Crystal, Symmetry, System, Functional, Remark, Result
rhombohedral Sr₂Zr₇O₁₆ (strontium zirconium oxide), "R3̄, rhombohedral", "(011̄2) surface plane, terminated by half a plane of ZrO₂, with O beneath", r2SCAN, -, "surface relaxation Δz of the outer Zr atoms (relative to the slab center, outward positive) -0.19 Å; surface relaxation Δz of the outer O atoms (relative to the slab center, outward positive) 0.07 Å"
grossite (calcium dialuminate), -, "magnesium substituting for aluminum (Mg_Al), at (0.12, 0.44, 0.74), Wyckoff 8f", r2SCAN with HSE06 band edges, further charges may be stable, number of unpaired electrons in the 0 charge state 1; number of unpaired electrons in the -1 charge state 0.00
delafossite AgRhO2, R-3m, Ag vacancy, r2SCAN with HSE06 band edges, further charges may be stable, number of unpaired electrons in the 0 charge state 1; number of unpaired electrons in the -1 charge state 0.00
orthorhombic ZrGa₂ intermetallic, "Cmmm, orthorhombic", "(110) surface plane, Ga-terminated, with Ga and Zr beneath", r2SCAN, -, work function 4.70 eV
orthorhombic bismuth tantalate, -, -, r2SCAN, -, first-neighbor distance r(Ta–O) 1.89 Å; first-neighbor distance r(Bi–O) 2.14 Å
K2NiF4-type calcium orthogermanate, -, "neutral calcium vacancy (V_Ca), Ca-rich conditions", r2SCAN, "Another defect let the crystal relax to a form that is 4 meV per atom lower, so the crystal is unstable at 0 K", E_f (unrelaxed) 10.37 eV
cubic MgIrPdSn intermetallic, "F4̄3m, cubic", "(100) surface plane, terminated by half a plane of MgSn, with IrPd beneath", r2SCAN, -, tensile surface stress τ averaged over in-plane directions 2.4 N/m
tetragonal Sr₃Cd₈Ge₄ (strontium cadmium germanide), "I4/mmm, tetragonal", "(001) surface plane, terminated by half a plane of Cd, with Sr beneath and, on the other side, terminated by half a plane of Cd, with 2 Cd beneath", r2SCAN, -, "surface energy averaged over both terminations 0.90 J m-2; average of the principal surface stresses (mean of both faces, tension positive) 1.0 N/m"
tetragonal BiAl₂S₄ (bismuth aluminum sulfide), "P4/nnc, tetragonal", "(101) surface plane, terminated by half a plane of S, with half a plane of Al, half a plane of S, S, Al, S and Bi beneath", r2SCAN, -, E_surf 0.44 J m-2
tetragonal Al₂BiSb (aluminum bismuth antimonide), "I4̄2d, tetragonal", "silicon substituting for aluminum (Si_Al), growth conditions most conducive to defect formation", r2SCAN+rVV10 with HSE06 band edges, further charges may be stable, "E_f(q = +1, EF = E_VBM) 0.60 eV; E_f(q = 0, EF = E_VBM) 1.78 eV; E_f(q = -1, EF = E_VBM) 2.86 eV; E_f(q = -2, EF = E_VBM) 4.55 eV"
monoclinic barium hexachloroplatinate, "C2/c, monoclinic", "chlorine vacancy (V_Cl), at (0.02, 0.19, 0.95), Wyckoff 8f", DD-RSH-CAM, -, ε(+1/0) − Ev 1.76 eV; Ec − ε(+1/0) 2.88 eV; ε(0/−1) − Ev 3.59 eV; Ec − ε(0/−1) 1.05 eV
SrTeO3, P21/c, "neutral Te vacancy, Te-rich", r2SCAN, -, defect formation enthalpy ΔHf 5.75 eV
trigonal molybdenum sulfide selenide, "P3̄m1, trigonal", -, r2SCAN+rVV10, -, first-neighbor distance r(Mo–S) 2.41 Å; first-neighbor distance r(Mo–Se) 2.52 Å
AgCoO2, P63/mmc, "C on O's site, site 4f at 1/3 2/3 0.16", r2SCAN with HSE06 band edges, further charges may be stable, number of unpaired electrons in the 0 charge state 2; number of unpaired electrons in the -1 charge state 1; number of unpaired electrons in the -2 charge state 0.00
monoclinic NaMo₂O₂Cl₆, "C2/m, monoclinic", -, r2SCAN+U+rVV10, -, area-normalized exfoliation energy 13.4 meV Å⁻²; E_exf 48 meV/atom; E_exf (lower-energy stacking) 13.8 meV Å⁻²; monolayer density of states at the Fermi level 0.24 per eV per atom; monolayer work function 6.74 eV
orthorhombic TiSn₇O₁₆ (titanium tin oxide), "Immm, orthorhombic", "oxygen vacancy (V_O), Wyckoff 8l, (x, y, z) = (0, 0.19, 0.12), allowed chemical potentials minimizing the defect's ΔHf", r2SCAN with HSE06 band edges, -, "E_f(q = +2, EF = E_VBM) -3.27 eV; E_f(q = 0, EF = E_VBM) 1.74 eV"